Simulation summary

r2SCAN gives a neutral Fe monovacancy (V_Fe) in tetragonal FeSb2O6 [P4_2/mnm] (36 atoms/cell) an average outward displacement of the defect's nearest neighbors of 0.063 angstrom and a largest displacement of a host atom of 0.101 angstrom.
PET-OMat-S (machine-learned potential) predicts that tetragonal CsK2I3 [I4/mmm] has a bulk modulus K of 9 GPa.
vdW-DF2 gives orthorhombic FeSi2 [Cmce] (remark: doubtful: it includes the strain energy of another functional's geometry) a formation enthalpy of 0.04 eV atom⁻¹. As measured, it has a formation enthalpy of -81.17 kJ/mol.
AM05 gives a neutral O interstitial defect (O_i) in rhombohedral SrPbSe2 [R-3m] (28-atom cell, μi = μi(pure element)) (remark: doubtful: it includes the strain energy of another functional's geometry) a defect formation enthalpy ΔHf of -0.89 eV.
r2SCAN gives a Ru dopant on a Sn site (Ru_Sn) in ilmenite CdSnO3 (substituted fraction x = 1/8) a lattice parameter along the a axis of 5.477 angstrom, a c-axis lattice parameter of 15.04 angstrom, a doped-site bond distance d_avg, averaged over the 6 nearest neighbours of 2.017 angstrom and a relative variation of the volume per atom of -0.647 %.
GFN1-xTB (tight binding) gives monoclinic GeSi2 [P2/m] a computed largest energy gap near the Fermi level of 0.313 eV and a computed gap between the highest occupied and lowest unoccupied levels of 0.313 eV.
PBEsol gives a Mn dopant on a Cu site (Mn_Cu) in tetragonal CuInSiTe4 [I-4] (substituted fraction x = 1/5) (remark: doubtful) a ΔE_sub of 1.02 eV.
HISS gives the (001) surface of CuSnSbSe3 [P21/m] (8.7 Å film) a VBM depth below vacuum of 4.97 eV.
EV93 gives Li4HfTi3Rh4Pb4 [P-43m] (remark: doubtful) a relative permittivity εr (electronic contribution, averaged over directions) of 21.85 and a static refractive index n(0) averaged over directions of 4.674.
optB88-vdW predicts that Ni substituting for Pt (next to 10 Pt and 2 Sc) in ScPt7 [Fm-3m] (1 in 28) has a density of states within about 0.4 eV of the Fermi energy of 0.977 states/eV per atom.
r2SCAN predicts that tetragonal MnFe5Ni6 [P4/mmm] has a density of states within about 0.4 eV of the Fermi energy of 0.578 states/eV per atom, an electron spin polarization in an energy window around EF of -46.43 % and a max. atomic spin moment ms of 3.428 μ_B.
BEEF-vdW gives the (110) facet of tetragonal CrGeO4 [I4_1md] (d_slab = 4.4 Å) a net magnetic moment μ of 0.33 μB per atom.